{"compound": "Ge2ON2(110) covered by CaF2(110), coincidence cell 2", "method": "r2SCAN+rVV10", "work of separation per unit area [J/m2]": 1.07, "minimum atom–atom distance between film and substrate [Å]": 1.87, "interface dipole (ID) [eV]": -2.46}
{"compound": "Nb4AlC3(0001) covered by MoSi2(001)", "method": "r2SCAN+rVV10", "work of separation per unit area [J/m2]": 4.47, "minimum atom–atom distance between film and substrate [Å]": 2.43, "Φ(MoSi2) − Φ(Nb4AlC3) [eV]": 0.0133}
{"compound": "Pcca BiGaO3(100) on Ia-3 Sc2O3(100)", "method": "r2SCAN+rVV10", "work of separation per unit area [J/m2]": 1.77, "minimum atom–atom distance between film and substrate [Å]": 1.99, "interface dipole (ID) [eV]": 1.31}
{"compound": "P4/nmm LaOBr(001) on R3m GeTe(11-20), fit 2", "method": "r2SCAN+rVV10", "work of separation per unit area [J/m2]": 0.200, "minimum atom–atom distance between film and substrate [Å]": 3.50, "interface dipole (ID) [eV]": -0.177}
{"compound": "tetragonal HfO2(001) covered by LiBr(100)", "method": "r2SCAN+rVV10", "work of separation per unit area [J/m2]": 0.611, "minimum atom–atom distance between film and substrate [Å]": 1.88, "interface dipole (ID) [eV]": 0.0540}
{"compound": "FeSe2(010) covered by MgCl2(0001)", "method": "r2SCAN+rVV10", "work of separation per unit area [J/m2]": 0.190, "minimum atom–atom distance between film and substrate [Å]": 3.51, "interface dipole (ID) [eV]": -0.128}
{"compound": "orthorhombic CsPbBr3(010) covered by KH(110), coincidence cell 2", "method": "r2SCAN+rVV10", "work of separation per unit area [J/m2]": 0.928, "minimum atom–atom distance between film and substrate [Å]": 1.95, "interface dipole (ID) [eV]": -3.40}
{"compound": "AlN(11-20) covered by LuMg(110)", "method": "r2SCAN+rVV10", "remark": "this method failed a lab check: work of separation", "work of separation per unit area [J/m2]": 2.12}
{"compound": "KZnF3(100) covered by NaCl(100)", "method": "r2SCAN+rVV10", "work of separation per unit area [J/m2]": 0.918, "minimum atom–atom distance between film and substrate [Å]": 2.38, "interface dipole (ID) [eV]": -0.276}
{"compound": "NbBO4(110) covered by LiF(100)", "method": "r2SCAN+rVV10", "work of separation per unit area [J/m2]": 0.447, "minimum atom–atom distance between film and substrate [Å]": 2.00, "interface dipole (ID) [eV]": -1.40}
{"compound": "InN(10-10) covered by Ti(10-11)", "method": "r2SCAN+rVV10", "remark": "this method failed a lab check: work of separation", "work of separation per unit area [J/m2]": 4.66}
{"compound": "Bi4Si3O12(110) covered by Bi4Ge3O12(110)", "method": "r2SCAN+rVV10", "work of separation per unit area [J/m2]": 1.23, "minimum atom–atom distance between film and substrate [Å]": 2.17, "interface dipole (ID) [eV]": 0.0721}
{"compound": "Bi2Ti4O11(201) covered by LiF(100)", "method": "r2SCAN+rVV10", "work of separation per unit area [J/m2]": 0.770, "minimum atom–atom distance between film and substrate [Å]": 1.91, "interface dipole (ID) [eV]": -1.07}
{"compound": "P42/mnm IrO2(110) on Pnnm NiSb2(101)", "method": "r2SCAN+rVV10", "work of separation per unit area [J/m2]": 1.78, "minimum atom–atom distance between film and substrate [Å]": 1.95, "Φ(IrO2) − Φ(NiSb2) [eV]": 1.33}
{"compound": "Pnma SrCO3(001) on P-3m1 Sm2O2Se(01-11)", "method": "r2SCAN+rVV10", "work of separation per unit area [J/m2]": 0.559, "minimum atom–atom distance between film and substrate [Å]": 2.42, "interface dipole (ID) [eV]": -1.71}
{"compound": "YOCl bilayer", "method": "r2SCAN+rVV10", "separation energy per unit area [J/m2]": 0.205, "shear stiffness [GPa/nm]": 10.1, "vertical separation Δz from the lower layer's top atom to the upper layer's bottom atom [Å]": 3.00}
{"compound": "Fm-3m LiCl(100) on C2221 Y3TaO7(010)", "method": "r2SCAN+rVV10", "work of separation per unit area [J/m2]": 0.787, "minimum atom–atom distance between film and substrate [Å]": 1.79, "interface dipole (ID) [eV]": 0.313}
{"compound": "Ca4Al6O13(100) covered by KCl(100)", "method": "r2SCAN+rVV10", "work of separation per unit area [J/m2]": 0.626, "minimum atom–atom distance between film and substrate [Å]": 2.40, "interface dipole (ID) [eV]": -0.255}
{"compound": "Ca4P2O(001) covered by LiCl(100)", "method": "r2SCAN+rVV10", "work of separation per unit area [J/m2]": 0.465, "minimum atom–atom distance between film and substrate [Å]": 2.53, "interface dipole (ID) [eV]": 0.463}
{"compound": "YF3(010) covered by cubic HfO2(110)", "method": "r2SCAN+rVV10", "work of separation per unit area [J/m2]": 1.33, "minimum atom–atom distance between film and substrate [Å]": 2.04, "interface dipole (ID) [eV]": -0.671}
{"compound": "ZnSe(110) covered by CdTe(110)", "method": "r2SCAN+rVV10", "work of separation per unit area [J/m2]": 0.148, "minimum atom–atom distance between film and substrate [Å]": 2.73, "interface dipole (ID) [eV]": -0.256}
{"compound": "LaZn5(10-10) covered by PdCoO2(01-12)", "method": "r2SCAN+rVV10", "work of separation per unit area [J/m2]": 2.56, "minimum atom–atom distance between film and substrate [Å]": 2.18, "Φ(PdCoO2) − Φ(LaZn5) [eV]": 1.93}
{"compound": "MgS(100) covered by B6As(10-11)", "method": "r2SCAN+rVV10", "work of separation per unit area [J/m2]": 0.928, "minimum atom–atom distance between film and substrate [Å]": 1.91, "interface dipole (ID) [eV]": 2.36}
{"compound": "tetragonal MoO2(101) covered by TaO2(101), coincidence cell 2", "method": "r2SCAN+rVV10", "work of separation per unit area [J/m2]": 3.95, "minimum atom–atom distance between film and substrate [Å]": 1.97}